Computed values

Mo$_2$SbO$_6$ [P4$_2$/mnm]
functional: r2SCAN+U
energy gain of the most stable altermagnetic configuration over the lowest non-altermagnetic one: -16.2 meV per magnetic atom

LaCu3O6 [P21/c]
functional: r²SCAN
total magnetic moment per atom: 0.00 μB per atom